Calculated properties

With GAM, we obtain for P_S in Y₈CTe₃S₃ [R3̄m, No. 166] (substituted fraction x = 1/6) (remark: doubtful: it includes the strain energy of another functional's geometry) a substitutional energy of 0.70 eV.

With r²SCAN, we obtain for C_O (6-fold site) in tetragonal SrHfO₃ (substituted fraction x = 1/18) a substitutional energy of 8.97 eV.

With SevenNet-0 (machine-learned potential), we obtain for Zr substituting for Ti in TiNbCo4Al2 [P-4m2] (1 in 4) a substitutional energy of 0.64 eV.

With r²SCAN-L, we obtain for Ga substituting for Sn in AuCu4Sn [F-43m] (1 in 4) (remark: doubtful: it includes the strain energy of another functional's geometry) a substitutional energy of -0.01 eV.

With HSE06, we obtain for Sn_Bi in K₂ScBiTe₄ [P2/m, No. 10] (substituted fraction x = 1/4) (remark: doubtful: it includes the strain energy of another functional's geometry) a substitutional energy of 0.48 eV.

With mBEEF, we obtain for Hf_Zr in Zr₂AgS₄ [I4₁/amd, No. 141] (substituted fraction x = 1/8) (remark: doubtful: it includes the strain energy of another functional's geometry) a substitutional energy of 0.19 eV.

Calculations on C_P in Ni₂PO₅ [Fddd, No. 70] (substituted fraction x = 1/4) with HSE06 (remark: doubtful: the cells may be in different spin or electronic states, so their differences needn't come from the stated change) yield a substitutional energy of 6.73 eV.

Calculations on Cu substituting for Ni (site 2 of 3) in Y2Ni4ZnGe3 [C222] (1 in 12) with r²SCAN yield a substitutional energy of 0.36 eV.